First-principles data

amorphous SiO2 with 4.1×10¹⁴ F atoms/cm², etch step (*O)2SiF2 + Cl2(g) → (*O)SiClF2 + *OCl (Cl2 breaking the Si-O back bond), at a site where one Si atom starts bonded to F at 1.56, F at 1.58, O at 1.60, O at 1.61 Å, 1.45 nm² cell by r2SCAN+rVV10 (remark: this method missed its lab check on barriers; a lower path may exist; one patch of a glass that a learned potential made; one site of one small amorphous model; the surface is metastable, as it has a lower form) -> barrier height measured from the adsorbed state 2.96 eV, E_TS relative to the separated reactants 2.59 eV, energy barrier for the back reaction 1.21 eV, overall activation barrier (maximum energy increase from any state to a subsequent one) 2.96 eV